Task: estimate the PBEsol result for CdZn4S2Te3 in R3m (-0.8% biaxial strain in the (10-10) plane).
Answer: lowest optical phonon frequency at Γ (imaginary shown as negative) 26.93 cm^-1

Q: What does r²SCAN+D3(BJ) give for Hf₅C in R3̄m, No. 166?
A: The lowest optical phonon frequency at Γ (imaginary shown as negative) is 40.07 cm^-1.

Q: What does PET-MAD-S 1.6+D3(BJ) (machine-learned potential) give for ZrSn₅N₈ in R3̄m, No. 166?
A: The lowest optical phonon frequency at Γ (imaginary shown as negative) is 100.9 cm^-1, the directionally averaged lattice thermal conductivity κ_L at 300 K is 32.43 W/mK, the κ_L (⊥ c, 300 K) is 31.02 W/mK, the lattice thermal conductivity κ_L along c at 300 K is 35.26 W/mK and the isotopically pure lattice thermal conductivity κ_pure at 300 K, averaged over x, y and z is 34.32 W/mK.

Q: What does PET-OMat-S (machine-learned potential) give for Hg₄CdSe₂Te₃ in Imm2, No. 44 (biaxial ε_∥ = -0.5%, (010) plane)?
A: The lowest optical phonon frequency at Γ (imaginary shown as negative) is 19.91 cm^-1.

Q: What does MACE-MPA-0 (machine-learned potential) give for NiAg₈ in I4/mmm, No. 139?
A: The lowest optical phonon frequency at Γ (imaginary shown as negative) is 75.27 cm^-1.

Task: estimate the PET-MAD-S 1.6 (machine-learned potential) result for A15 Mo₃Sn in Pm3̄n, No. 223 (biaxial ε_∥ = -0.8%, (110) plane).
Answer: lowest optical phonon frequency at Γ (imaginary shown as negative) 107.7 cm^-1

Task: estimate the r2SCAN result for Ta₃AlC₂ in P6₃/mmc, No. 194 (+1.5% uniaxial deformation along [11̄00]).
Answer: lowest optical phonon frequency at Γ (imaginary shown as negative) 49.87 cm^-1

Task: estimate the vdW-DF-cx result for Ca₃GeO in Imma, No. 74 (biaxial ε_∥ = +2.25%, (001) plane).
Answer: lowest optical phonon frequency at Γ (imaginary shown as negative) 31.19 cm^-1

Task: estimate the r²SCAN+D3(BJ) result for Zn₂Al₂Se₅ in P3̄m1, No. 164.
Answer: lowest optical phonon frequency at Γ (imaginary shown as negative) -61.64 cm^-1

Q: What does PBEsol give for LiLa₂AuO₂Te₂ in P4̄m2, No. 115 (biaxial ε_∥ = -0.75%, (001) plane)?
A: The lowest optical phonon frequency at Γ (imaginary shown as negative) is 40.50 cm^-1.

Q: What does PBEsol give for Cs2PdH2 in I4/mmm?
A: The lowest optical phonon frequency at Γ (imaginary shown as negative) is 27.10 cm^-1, the direction-averaged optical dielectric constant is 5.303 and the long-wavelength refractive index n_∞ averaged over polarisation directions is 2.303.

Q: What does SevenNet-0 (machine-learned potential) give for TaVIr₆Al₄ in I4/mmm, No. 139 (+1.2% uniaxial deformation along [001])?
A: The lowest optical phonon frequency at Γ (imaginary shown as negative) is 41.32 cm^-1.